First-principles data

Q: What does PET-OMAD-S (machine-learned potential) give for V2Sn (I4/mmm)?
A: The volume is 15 Å³/atom.

Task: estimate the r2SCAN+SOC result for the titanium hydride Ti$_{2}$H (C2/m).
Answer: density of states within about 0.2 eV of the Fermi level 1.014 states/eV per atom and mean Fermi velocity 3.564 10⁵ m/s

Q: What does r²SCAN give for the yttrium zirconium nitride YZr$_{3}$N$_{4}$ (Pm$\bar{3}$m)?
A: The lattice constant a is 4.654 Å, the density is 6.894 g/cm³ and the mean distance to the nearest neighbour is 2.327 Å.

Task: estimate the PBEsol result for the Ag-In-Ga compound Ag$_{2}$InGa (P4/mmm).
Answer: formation energy 0.0 eV/atom

Q: What does PET-OMAD-S (machine-learned potential) give for Na2CdPb (F-43m)?
A: The shear modulus (Hill average) is 10.59 GPa, the Young's modulus (Hill average) is 27.95 GPa, the elastic constant C11 is 31.32 GPa, the elastic constant C12 is 23.02 GPa, the elastic constant C44 is 19.44 GPa and the Poisson's ratio (Hill average) is 0.319.

Q: What does PBEsol give for the hafnium indium nitride Hf$_{2}$InN (P6$_{3}$/mmc)?
A: The volume is 16 Å³/atom.

Task: estimate the HSE06 result for BeHgZnTe3 (Imm2) (remark: without LO-TO splitting).
Answer: highest zone-center phonon frequency 448 cm-1

Q: What does PBEsol give for the Ba-Ca-Mg compound BaCaMg (Imma)?
A: The density of states within about 0.2 eV of the Fermi level is 1.220 states/eV per atom, the shear modulus (Hill average) is 8.37 GPa, the Young's modulus (Hill average) is 21.56 GPa, the Drude plasma energy (mean over directions) is 2.507 eV, the resistivity times mean free path, ρλ (mean over directions) is 25.54 10⁻¹⁶ Ω m² and the Poisson's ratio (Hill average) is 0.288.